Calculated properties

WRh2Ir (Ama2) was studied in r²SCAN, where its elastic modulus c44 equals 182 GPa, its elastic modulus c55 equals 148 GPa and its elastic modulus c66 equals 145 GPa.
Ba2MgSnS5 (Cmc21) was studied in r2SCAN+rVV10, where its elastic modulus c11 equals 93.2 GPa, its elastic modulus c12 equals 29.1 GPa, its elastic modulus c13 equals 29.7 GPa, its elastic modulus c22 equals 47.2 GPa, its elastic modulus c23 equals 31.8 GPa and its elastic modulus c33 equals 69.7 GPa.
La2W2Si2C (C2/m) was studied in r²SCAN, where its elastic modulus c11 equals 256 GPa, its elastic modulus c12 equals 116 GPa, its elastic modulus c13 equals 55.6 GPa, its elastic modulus c22 equals 187 GPa, its elastic modulus c23 equals 74.2 GPa and its elastic modulus c33 equals 197 GPa.
Within r2SCAN+rVV10, C20H22Br2N2O2 (P-1) is found to have an elastic modulus c11 of 16.0 GPa, an elastic modulus c12 of 10.4 GPa, an elastic modulus c13 of 10.0 GPa, an elastic modulus c22 of 21.2 GPa, an elastic modulus c23 of 17.6 GPa and an elastic modulus c33 of 32.2 GPa.